DFT results

formula  case  functional  average Fe–C(ligand) bond length [Å]  average Fe–O_w bond distance [Å]  number of H-bonds donated by the solute to the outer waters  number of hydrogen bonds accepted from outer-sphere water molecules
[Fe(CN)5(H2O)]2- in aqueous media  octahedral, doublet, ligand bound by 5 C; ligand, in any protonation state: cyanide  B3LYP-D4/C-PCM with 12 explicit outer waters  1.954  1.966  2  8